Computed values

At the r²SCAN level, the (100) intermetallic Sc₂Pd₂Ag surface (space group P4/mbm) (slab thickness = 11.0 Å) shows a mean nearest-neighbour distance of 2.730 angstrom, an extent of the slab's atomic coordinates along the surface normal of 9.501 angstrom and a minimum atomic pair distance r_min of 2.645 angstrom.
According to HSE, the (0001) surface of Fe5Al2 (space group R-3m) (11.6 Å film) has a net magnetization of 1.95 μ_B/atom.
At the PET-OMAD-S (machine-learned potential) level, Mg₂Cd₃STe₄ (space group Cm) shows a compression modulus of 40 GPa.
At the HSE level, the (001) surface of FeCo2 (space group C2/m) (7.9 Å film) shows a net magnetization of 2.34 μ_B/atom.
At the DFT-LDA level, the (100) intermetallic AuAl surface (space group P4/nmm) (slab thickness = 10.6 Å) shows a theoretical energy band gap of 0.00 eV. In experiments on bulk AuAl (phase not stated), the band gap is 0 eV (metallic, no gap).
At the SG4 level, Ce2Ru2Al (space group Cmce) shows a theoretical energy band gap of 0.00 eV.
At the r²SCAN level, a neutral Sn vacancy in intermetallic Ti₂CuSn (space group P4/mmm) (32-atom supercell, elemental reference states) shows a defect formation enthalpy ΔHf of 3.45 eV.
At the r²SCAN level, Ga₂S₅ (gallium sulfide) (space group I4/m) (remark: doubtful) shows a hole eff. mass (directional harmonic avg.) of 0.845 m_0.
At the DFT-LDA level, Sc₂Ge₃Te₆ (space group Cm) shows a density of states N(E) averaged over approximately EF ± 0.4 eV of 0.224 states/eV per atom.
At the GGA-PBEsol level, the (101) intermetallic Au₂Sn surface (space group I4/mmm) (slab thickness = 13.6 Å) shows a density of states N(E) averaged over approximately EF ± 0.2 eV of 0.325 states/eV per atom.
At the r2SCAN+rVV10 level, a Ni-on-Cu substitution (next to 4 Cu and 8 Rh) in intermetallic Rh₄Cu₅ (space group I4/mmm) (sublattice concentration 1/15) shows a substitutional energy of 0.05 eV.
According to HSE12, a (112̄0)-oriented surface of Ti₂RhC (titanium rhodium carbide) (space group R3̄m) (slab thickness = 4.4 Å) has a theoretical energy band gap of 0.00 eV.
At the GGA-PBEsol level, the (101̄0) InSbTe₂ surface (space group R3̄m) (slab thickness = 6.4 Å) shows an ionisation energy of 4.67 eV.
According to r2SCAN+rVV10, the (110) intermetallic Nb₅WMn₄ surface (space group P4/mmm) (slab thickness = 8.7 Å) has an E_vac − EF of 4.58 eV.
At the TM level, a Cu-on-Ni substitution in intermetallic Sc₃Ni₂Ga (space group P4/mmm) (sublattice concentration 1/8) shows a density of states N(E) averaged over approximately EF ± 0.4 eV of 0.649 states/eV per atom.
According to HSE06+D3(BJ), a neutral Te antisite on the In site (site 4 of 4) in In₄Ga₄Se₇Te (space group P1) (32-atom supercell, elemental reference states) (remark: doubtful: it includes the strain energy of another functional's geometry) has a defect formation enthalpy ΔHf of 2.46 eV.
At the GGA-PBEsol level, a (100)-oriented film of HfO₂ (hafnium oxide) (ca. 7 Å thick) shows an a-axis length of 3.565 angstrom, a lattice parameter b of 5.145 angstrom, a mean nearest-neighbour distance of 1.998 angstrom and a separation of the outermost nuclei along the surface normal of 5.612 angstrom.
At the r²SCAN level, a neutral Rb vacancy (14-fold site) in Rb₅NaO₂Te (space group P4/mmm) (simulation box of 36 atoms) shows a total spin magnetic moment of the cell of 1 μ_B and a largest on-site spin moment of 0.196 μ_B.
At the MACE-MPA-0 (machine-learned potential) level, a neutral vanadium vacancy in intermetallic VMo₇ (space group R3̄m) (in the vanadium-rich limit, using a cell of 32 atoms) shows a defect formation enthalpy ΔHf of 3.53 eV.
According to GGA-PBEsol, YGa₃Cu₄O₈ (yttrium gallium copper oxide) (space group C2/m) has a mean atomic volume of 12.0 Å³/atom.
At the HSE level, the (010) surface of PtNi3 (space group C2/m) (5.2 Å film) (remark: doubtful: the cells may be in different spin or electronic states, so their differences needn't come from the stated change) shows a net magnetization of 0.84 μ_B/atom.
At the r²SCAN level, the (010) intermetallic Zr₅FePt₂ surface (space group Pbam) (slab thickness = 10.3 Å) shows an E_surf of 1.72 J/m2.
At the r²SCAN level, a vanadium-on-Ti substitution (site 2 of 2) in intermetallic TiTaRu₂ (space group Cmmm) (sublattice concentration 1/6) shows a substitutional energy of 1.40 eV.
According to HSE, a Li-on-Zn substitution in intermetallic Mg₂Cu₃Zn (space group P6₃/mmc) (sublattice concentration 1/6) has a density of states N(E) averaged over approximately EF ± 0.4 eV of 0.299 states/eV per atom.